We ran r2SCAN+rVV10 on a lone Cs atom on a free-standing graphene membrane with a 21.8° tilt grain boundary consisting of pentagons and heptagons (at the saddle point for penetration through the sheet) and found that its distance from the sheet's mid-plane is 0.02 Å, its Bader charge of Cs is 0.83 e, its shortest Cs-C distance is 2.45 Å and its deformation energy of the sheet is 14.22 eV.

We ran HSE06//r2SCAN+rVV10 on the reaction H(surface) + HF(g) → F(surface) + H2(g) on H-terminated Si(110) (one H per top Si atom) with 0.8 H per nm² replaced by F (in-plane supercell area: 1.25 nm2) (remark: r2SCAN+rVV10 missed its lab check on metals) and found that its mean reaction energy (from zero up to this coverage) is -0.82 eV.